Task: estimate the HSE06 result for orthorhombic iron scandium oxide (FeSc3O6) (Pna2_1, No. 33).
Answer: E_form -3.2 eV per atom

Task: estimate the r2SCAN+rVV10 result for trigonal gallium tin oxide (Ga2Sn2O3) (P-3, No. 147).
Answer: E_form -1.5 eV per atom

Task: estimate the r2SCAN+U+rVV10 result for orthorhombic MoCo3TeO8 (P2_12_12, No. 18).
Answer: E_form -1.4 eV per atom

Task: estimate the r2SCAN result for rhombohedral TaCO4 (R-3, No. 148).
Answer: E_form -2.3 eV per atom

Task: estimate the r2SCAN result for orthorhombic Cu3SiO3 (Pmma, No. 51).
Answer: E_form -1.3 eV per atom

Q: What does HSE06 give for monoclinic calcium manganese zinc phosphide (CaMnZnP2) (P2_1/m, No. 11)?
A: The calculated direct band gap is 1.42 eV.

Task: estimate the r2SCAN with spin-orbit coupling, self-consistent result for Ta2Fe6C (I4/mmm).
Answer: magnetic anisotropy energy density K calculated self-consistently with r²SCAN -8.06 MJ/m³ and self-consistent r2SCAN magnetic anisotropy energy per magnetic atom -0.948 meV

Task: estimate the r2SCAN+rVV10 result for AgSbTe3 (P21/m).
Answer: E_form -0.1 eV per atom